Simulation summary

| crystal | symmetry | system | method | remark | result |
|---|---|---|---|---|---|
| HCN adsorbed on Al/Sc-terminated Al3Sc(111) precovered with 12.1 N per nm² | - | 1.16 nm² cell | rev-vdW-DF2 | the surface itself rearranges; the layer has a lower arrangement that the search missed; may include a further rebuilding of the surface | smallest bond length between C of the adsorbate and Al of the surface 2.00 Å; smallest bond length between C of the adsorbate and Sc of the surface 2.65 Å; smallest bond length between N of the adsorbate and Al of the surface 1.91 Å; smallest bond length between N of the adsorbate and Sc of the surface 2.09 Å; length of the C–H bond in the adsorbed state 1.11 Å; length of the C–N bond in the adsorbed state 1.55 Å |
| cobalt aluminide | Pm-3m, #221 | helium interstitial, most favorable site, He coordination: 2 Co, reference state: He(g) | PBEsol on rescaled r2SCAN geometries | not checked against measurements; run without spin, though r2SCAN would give the crystal moments | dissolution energy neglecting zero-point vibrations 5.36 eV; solution energy with zero-point vibrational energy (ZPVE) evaluated at the r2SCAN level 5.46 eV |
| amorphous SiO<sub>2</sub> with 4.1 OH/nm² | - | band of the rock of CH3 bonded to Si (mixed with the antisymmetric Si-C stretch of CH3 bonded to Si; the 3rd highest in wavenumber of 3 such; one mode per cell) at the reacting site after the step O-H* + SiMe3(NEt2) → O-SiMe2(NEt2)* + CH4, 1.5 nm² per periodic cell | GGA-PBEsol | not checked against measurements; one small patch, and a learned potential made the glass; the product may have lower forms; rough, from few k-points | IR band intensity per simulation cell (sum over both field directions parallel to the surface) 0.2 km/mol |
| amorphous gallium-zinc oxide (2:1 Ga:Zn) | - | O atom (neighbours Ga at 1.87 Å (which has 4 O), Ga at 1.87 Å (4 O), Ga at 2.07 Å (3 O); 3.14 Å from the defect) at an O vacancy (charge 0; the missing O was bonded to 3 Ga; nearest metals Ga at 1.4 Å, Ga at 1.5 Å, Ga at 2.8 Å, Ga at 3.4 Å and Ga at 3.6 Å), broadened by 1 eV, energy scale aligned to the experimental peak of ZnO | r2SCAN with half a core hole | not checked against measurements; a learned potential made the glass; includes a lasting rearrangement of the glass | O K-edge peak absorption cross section (single peak) 1.21 Mb |
| 6-layer MoS<sub>2</sub> with AbA BcB AbA BcB CaC AbA stacking | - | site letters run upward through the stack, cations lowercase and anions uppercase | rev-vdW-DF2 | not checked against measurements | difference in mean electrostatic potential at the atomic sites (layer 2 minus layer 1, counted from the bottom) -51.4 mV; difference in mean electrostatic potential at the atomic sites (layer 3 minus layer 2, counted from the bottom) 60.6 mV; difference in mean electrostatic potential at the atomic sites (layer 4 minus layer 3, counted from the bottom) -62.2 mV; difference in mean electrostatic potential at the atomic sites (layer 5 minus layer 4, counted from the bottom) -63.4 mV; difference in mean electrostatic potential at the atomic sites (layer 6 minus layer 5, counted from the bottom) -71.6 mV |
| amorphous Ga-Zn oxide (Ga:Zn = 1:5) | - | O atom (bonded to 1 Ga and 3 Zn at 1.89 to 2.08 Å), defect-free, quenched sample 5 | r²SCAN | such values missed their lab check; a learned potential made the glass | ¹⁷O quadrupolar coupling constant C_Q -3.06 MHz; electric field gradient asymmetry parameter 0.56 |
| ordered ZnSe<sub>0.25</sub>S<sub>0.75</sub> | P-43m, #215 | arsenic-for-zinc substitution, ordered compound, μ<sub>i</sub> set to the pure elements | HSE06 | not checked against measurements | formation energy (E<sub>F</sub> = E<sub>g</sub>/2) 3.48 eV; lowest-formation-energy charge state at midgap 1 e; formation energy at the VBM for charge state +3 1.65 eV; formation energy at the VBM for charge state +2 1.71 eV; formation energy at the VBM for charge state +1 1.97 eV; formation energy at the VBM for charge state 0 3.85 eV |
| insertion reaction AlF<sub>3</sub> + SiHCl → Al(SiHClF)F<sub>2</sub> in the gas phase | - | - | PBE0-D3(BJ)//ωB97X-D3(BJ) | the same calculation in ωB97M-V missed its lab check on activation energies | enthalpy of activation at 298 K (singlet pathway, from separated reactants) -84.9 kJ/mol |
| Ni_W+V_Se defect complex in free-standing 2H-WSe<sub>2</sub> single layer | - | - | r2SCAN+rVV10 | not checked against measurements | formation energy when neutral (from fcc Ni, bcc W and solid Se) 4.73 eV |
| low-density amorphous InGaZnO<sub>4</sub> (4.75 g/cm³) | - | In atom (bonded to 4 O; to 5 O without the defect; 2.48 Å from the defect) at an O vacancy (charge +2; the missing O was bonded to 1 In and 3 Zn; nearest metals Zn at 2.0 Å, Zn at 2.5 Å, In at 2.5 Å, Zn at 2.9 Å and Zn at 3.2 Å) | r²SCAN | such values missed their lab check, which had only other elements; a learned potential made the glass | quadrupole coupling constant C_Q of ¹¹⁵In 242 MHz; electric field gradient asymmetry parameter 0.70 |
| clean (0001) surface of ruthenium | - | C atom (in C7H9Ru; bonded to 3 H and C) of the adsorbed product of the step Ru(EtCp)2 → Ru(EtCp)* + EtCp*, 0.99 nm⁻² coverage | r2SCAN on r2SCAN+rVV10 geometries | the product may have lower forms | ground-state Bader charge of C 0.00 e; QTAIM charge of C in the presence of the core hole, including the hole's charge -1.12 e; adsorbate's uptake of Bader electrons in response to core ionisation (overstates the charge transfer) 0.63 |
| rhombohedral bismuth(III) telluride | R-3m, #166 | cobalt interstitial | r2SCAN+rVV10 with HSE06 band edges | a lower state may be missing; spin-orbit coupling matters here, and is left out; less sure for a partly filled d or f shell; a charge may not be stable; this method missed its lab check | trap level E<sub>t</sub> − E<sub>v</sub> (2+/+) 0.30 eV; trap depth E<sub>c</sub> − E<sub>t</sub> (2+/+) 0.55 eV |
| MoI* → Mo* + I* on Si-terminated Mo<sub>3</sub>Si(110) with 11.8 Si/nm² preadsorbed | - | slab cell with a surface area of 1.35 nm² | rev-vdW-DF2 | this method missed its lab check on clean surfaces' barriers; the surface itself rearranges; the barrier may be too high, as the path starts above the reactants' lowest state | intrinsic activation energy of the surface step, from the adsorbed reactant 0.63 eV; reverse barrier referenced to the products adsorbed separately 0.31 eV |
| anatase TiO2 | I41/amd | Mo on Ti's site | DD-RSH-CAM | a further charge may be stable | highest thermodynamically stable charge state 2 e |
| B3-type AlN with cation-site occupancies of 8.33% Li and 8.33% P | - | stress-free, Al<sub>40</sub>Li<sub>4</sub>P<sub>4</sub>N<sub>48</sub> SQS supercell, one configuration | HSE06 on r2SCAN+rVV10 geometries | not checked against measurements | energy difference from the wurtzite phase, E − E<sub>wurtzite</sub> -33.0 meV per formula unit |
| loss of one H atom from adsorbed SiH(CH<sub>3</sub>)<sub>3</sub> to the Mo(110) surface, leaving Si(CH<sub>3</sub>)<sub>3</sub>* and H*, at a chlorine precoverage of 8.0 atoms per nm² | - | slab cell with a surface area of 1.12 nm² | harmonic transition-state theory on optB88-vdW//rev-vdW-DF2 | the same calculation in rev-vdW-DF2 missed its lab check on clean surfaces' barriers; the layer rearranges into a higher form than its reference, and a lower one may exist; may be too fast, as any rise to the separated fragments isn't counted | log10 of the forward rate constant in s⁻¹ at 200 °C 3.5; log10 of the forward rate constant in s⁻¹ at 300 °C 4.9; log10 of the forward rate constant in s⁻¹ at 400 °C 5.9; log10 of the probability of reaction per impinging gas molecule at 300 °C, provided the layer does not block it -6.9 |
| monoclinic hafnium dioxide | - | complex of an yttrium-for-hafnium substitution and a copper interstitial, charge -1, spin 1/2, about C1 symmetry, nucleus: O with 1 Cu at 1.97 Å and 3 Hf at 2.12 to 2.16 Å, 1.97 Å from the atom with the most spin | HSE06 | this charge is never the stable one | isotropic ¹⁷O HFCC -30.2 MHz; ¹⁷O anisotropic HFCC A<sub>aniso</sub> (A∥ = A<sub>iso</sub> + 2A_aniso) -12.0 MHz; ¹⁷O quadrupole coupling constant -1.61 MHz; asymmetry parameter η 0.68; Voronoi spin population of the atom 0.072 electrons; l = 0 projected spin population in the atom's PAW sphere 0.004 electrons |
| bimolecular surface step from Al(CH<sub>3</sub>CH(CH<sub>2</sub>)CH<sub>3</sub>)3* + NiCl<sub>2</sub>* to Al(CH<sub>3</sub>CH(CH<sub>2</sub>)CH<sub>3</sub>)3Cl* + NiCl* on Ni<sub>2</sub>Al<sub>3</sub>(10-11) terminated by Al atoms | - | - | harmonic transition-state theory on rev-vdW-DF2 | this method missed its lab check on barriers; the barrier may be far too high, as the path may not begin at the reactant's lowest pose; only an estimate, as no saddle converged | log10(k<sub>f</sub>/s⁻¹) at 200 °C, per site at unit coverages 6.7; log10(k<sub>f</sub>/s⁻¹) at 300 °C, per site at unit coverages 7.7; log10(k<sub>f</sub>/s⁻¹) at 400 °C, per site at unit coverages 8.4; log10 of the reverse rate coefficient in s⁻¹ per surface site at 300 °C, for unit coverages of the reacting species 7.5 |
| the reaction Ru(acac)2(CO)2* → Ru(CH3C(O)CC(CH3)O)(acac)(CO)2* + H* on Al-terminated RuAl(100) precovered with 22.3 Ru per nm² | - | 1.61 nm² cell, acac: acetylacetonate | rev-vdW-DF2 | this method missed its lab check on clean surfaces' barriers; the program warned about an electronic state; the search may have missed a lower arrangement of the layer | intrinsic activation energy of the surface step, from the adsorbed reactant 0.83 eV; transition-state energy referenced to the vapour-phase reactant -4.35 eV |
| clean monoclinic ZrO<sub>2</sub>(-111) surface | - | surface O atom (bonded to 2 Zr, and to Ti of the adsorbate; level with the adsorbate-free surface's top heavy atom; one of 2 alike) beside the adsorbed product of the step TiCl3* → TiCl2* + Cl* (earlier: TiCl4 dissociates at its bond to Cl), 0.75 nm⁻² coverage | r2SCAN on r2SCAN+rVV10 geometries | the product may have lower forms | ground-state Bader charge of O -1.22 e; QTAIM charge of O in the presence of the core hole, including the hole's charge -0.78 e; highest minus lowest initial-state O 1s core-level shift (CLS) among like atoms 0.08 eV |
| oxidation of the Si–C bond of the SiC or SiCO cluster model Si(OH)<sub>2</sub>F–CH<sub>2</sub>SiH<sub>3</sub> by CH₃C(O)OOH (aq) | - | 1 M etchant, +3 explicit H2O, multi-step oxidation | r2SCAN-D4/SMD//B3LYP-D4 | this method missed its lab check | G(reactant complex) − G(separated reactants) at 25 °C 12.2 kJ/mol; Gibbs free energy of the intermediate (adduct) relative to the separated reactants at 25 °C 51.4 kJ/mol; Gibbs energy of the second transition state relative to the separated reactants, C–O forms, Si–C breaks, O–O breaks and H transfer, 25 °C 88.4 kJ/mol; ΔG of the product complex vs. separated reactants (25 °C) -294.3 kJ/mol |
| AlN(10-10), with one OH on each top Al and one H on each top N | - | band of the bend of NH bonded to three Al (the lower in wavenumber of 2 such; one mode per cell) at the reacting site after the step O-H* + HfCl4 → O-HfCl3* + HCl, 0.9 nm² cell | rev-vdW-DF2 | not checked against measurements; the product may have lower forms | integrated IR absorption intensity per cell, polarised along the surface normal 16 km/mol |
| amorphous In-Zn oxide (In:Zn = 1:5) | - | Zn atom (bonded to 4 O; 2.32 Å from the defect) at an O vacancy holding two H (charge +2; as one H on metal and a hydroxyl; the missing O was bonded to 4 Zn; nearest metals Zn at 1.7 Å, Zn at 2.0 Å, Zn at 2.2 Å, Zn at 2.6 Å and In at 3.1 Å) | r²SCAN | such values missed their lab check; a learned potential made the glass; includes a lasting rearrangement of the glass | ⁶⁷Zn quadrupole coupling C_Q (eQV_zz/h) -14.4 MHz; electric field gradient asymmetry parameter 0.86 |
| ZB indium(III) phosphide | - | complex of a boron-for-indium substitution and a hydrogen interstitial, charge +1, atom: B with 3 P at 1.96 Å, part of the defect | PBEsol ΔSCF on r2SCAN geometries | such values missed their lab check, which had only other elements; one k-point can split like atoms by about 0.3 eV; less sure, as charge may have moved towards the hole | B 1s binding energy minus that of boron substituting for indium in charge state 0 -0.13 eV |
| α-Ga<sub>2</sub>O<sub>3</sub> (R-3c) containing 2.6×10²¹ cm⁻³ substitutional Ti on Ga sites (6.25% site fraction) | - | periodic charge-neutral dopants, lattice of the undoped crystal from r2SCAN, site point group 1, no spin-orbit coupling | r²SCAN | not checked against measurements; another form is close in energy, and other methods may prefer it | E − E<sub>VBM</sub> of the second-lowest minority-spin Ti d level in the conduction band, band average 6.83 eV; lower band edge of the second-lowest Ti d minority-spin level in the CB above the VB edge 6.24 eV; second-lowest minority-spin Ti-d level in the conduction band, top edge vs. VBM 8.27 eV; filling of the second-lowest minority-spin Ti d level in the conduction band 0.0 %; Ti-projected weight of the second-lowest minority-spin Ti d level in the conduction band 51 % |
| LaF3(0001) | - | ligand transfer F* + HBr → Br* + HF, which hands Br to a top La atom (originally bonded to 9 F), 1.33 nm² cell | rev-vdW-DF2//r2SCAN+rVV10 | not checked against measurements | E(most strongly bound state found) − E(separated reactants) -0.91 eV; reaction energy from the deepest bound state found to the separated products 0.76 eV |
| AlH(CH3) adsorbed on Al/Rh-terminated RhAl(110) precovered with 5.9 Cl per nm² | - | 1.01 nm² cell | rev-vdW-DF2 | - | net Bader charge of the adsorbate 1.09 e; ΔΦ (after minus before adsorption) -0.24 eV; highest harmonic vibrational frequency of the adsorbate 3024 cm^-1 |
| HCOOH(ads) → COOH(ads) + H(ads) on acetylacetonate-covered Ir(111) (3.1 ligands/nm²) | - | 1.61 nm² cell, acac: acetylacetonate | harmonic transition-state theory on RPBE//rev-vdW-DF2 | the layer has a lower arrangement that the search missed; counts from the reactant's rearranged layer; the top may be too high, as its layer is in a higher form than the reactant's; the search may have missed a lower arrangement of the layer; any barrier to entering the layer is left out | log10 of the probability of reaction per impinging gas molecule at 300 °C, provided the layer does not block it -20.2 |
| amorphous In-Ga-Zn oxide (In:Ga:Zn = 4:1:1) | - | O atom (neighbours In at 2.11 Å (which has 5 O), In at 2.11 Å (4 O), In at 2.13 Å (6 O), Zn at 2.23 Å (3 O); 2.64 Å from the defect) at an O vacancy with one H 2.9 Å away (charge 0; as H on metal; the missing O was bonded to 3 In and 1 Zn; the metals nearest to the vacant site are In at 2.1 Å, In at 2.2 Å, Zn at 2.3 Å, In at 2.3 Å and In at 3.6 Å) | LAK on r2SCAN geometries | a learned potential made the glass; it may ionize in a larger cell; this form is never the stable one in HSE06 | site-projected s spin magnetisation (PAW sphere) 0.009 electrons; spin-up minus spin-down p occupancy of the atom's PAW sphere 0.041 electrons |
| β-ZrF4(100) with one added ZrF4 unit | - | reaction Zr(en)* + 4 F* → ZrF4(en)(g) (en = ethylenediamine) at the added Zr atom (originally bonded to 6 F), 1.54 nm² cell | HSE06-D3(BJ)//r2SCAN+rVV10 | not checked against measurements | desorption energy of the volatile etch product 2.96 eV |
| gas-phase silylation Ti(N(CH3)2)2Cl2 + Si2H6 → Ti(N(CH3)2)2(SiH3)Cl + SiH3Cl | - | - | ωB97X-D3(BJ) | - | Ti-Si distance (new bond, first product) 2.53 Å; Mayer bond order of the first product's new titanium–silicon bond 0.92; q_Ti (Hirshfeld, product 1) 0.38 e; length of the newly formed Si–Cl bond in the second product 2.05 Å; MBO(Si–Cl) for the new bond in the second product 1.13; Hirshfeld charge on Si in the second product 0.34 e |
| gaseous IrCp(vtms)(CO) | - | name: carbonyl(cyclopentadienyl)(vinyltrimethylsilane)iridium | r2SCAN-D4//ωB97X-D3(BJ) | not checked against measurements; the ion is at best metastable | VDE (anion) 1.53 eV |